First-principles data

When bulk AlAs (F-43m) is measured, the band gap is 2.2 eV (298 K). PBE0@PBE predicts that the (110) surface of zinc-blende AlAs (F-43m) (8.1 Å film) has a calculated bandgap of 2.4 eV. Experimentally, GaTe (C2/m) has a band gap of 1.8 eV (monoclinic, direct). HSE06@PBE gives monoclinic gallium telluride a calculated bandgap of 1.3 eV. DFT-PBEsol gives the (100) surface of NbMo2 (Fmmm) (8.0 Å film) a calculated bandgap of 0.0 eV. DFT-PBEsol gives ordered CoAs0.5Sb0.5 (Cm) a calculated bandgap of 0.0 eV. Experiment gives bulk TaNO (P21/c) a band gap of 2.5 eV. PBE0@PBE predicts that the (001) surface of β-TaNO (P21/c) (7.7 Å film) has a calculated bandgap of 3.8 eV. GLLB-SC predicts that the (11-20) surface of HfSiC2 (R3m) (6.6 Å film) has a calculated bandgap of 2.0 eV. DFT-PBE predicts that Ca4In4Sb3As (R3m) has a calculated bandgap of 0.3 eV. rev-vdW-DF2 predicts that a 2D form of ordered MoSe1.75S0.25 (R3m) (1 ML) has a calculated bandgap of 1.5 eV. PBE0@PBE predicts that a 2D form of Sn2GeSi3P6 has a calculated bandgap of 2.8 eV. DFT-r2SCAN gives the (001) surface of orthorhombic BaI2 (Pnma) (21.1 Å film) a calculated bandgap of 3.7 eV. HSE06@PBE predicts that the (110) surface of CsTlClI (P4mm) (3.4 Å film) has a calculated bandgap of 3.6 eV. In experiments on bulk TiO2 (rutile, P42/mnm), the band gap is 3.03 eV. DFT-HSE06 predicts that rutile titanium dioxide (100) (P4_2/mnm) (6.9-Å-thick slab) has a calculated bandgap of 3.7 eV.